{"compound": "diamond-cubic Ge", "space_group": "Fd-3m", "system": "Sb on Ge's site next to a vacancy of Ge, at the measured lattice, charge -2, spin 1/2, about Cs symmetry, nucleus: Ge with 4 Ge at 2.45 to 2.46 Å, 4.3 Å from the atom with the most spin, mean of 2 alike", "method": "PBEsol on HSE06 geometries", "remark": "probably depends on the cell's size; the isotropic part lacks core polarization", "isotropic hyperfine coupling A_iso of the ⁷³Ge nucleus [MHz]": -3.47, "anisotropic ⁷³Ge hyperfine coupling constant b (A∥ = a + 2b) [MHz]": -0.94}